Within r2SCAN ΔSCF on r2SCAN+rVV10 geometries, a surface Rh atom (bonded to H and 9 Rh; level with the adsorbate-free surface's top heavy atom; one of 6 alike) beside reacted SiH3(NEt2) (split into C4H10NSi (on Rh) and 3 × H (on Rh)) on bare (111)-oriented rhodium surface (adsorbed at a surface density of 1.01 × 10¹⁴ per cm²) (remark: its lab check passed, but had no case like this; other products may be lower) is found to have a core-level Rh 3d5/2 binding energy (from the Fermi level, calibrated to one measured line) of 306.84 eV, a core-level Rh 3d5/2 binding-energy shift (relative to the substrate's own line) of -0.38 eV, an initial-state part of the Rh 3d5/2 shift (relative to the substrate's own line) of -0.43 eV and a final-state (screening) part of the Rh 3d5/2 shift (relative to the substrate's own line) of 0.05 eV.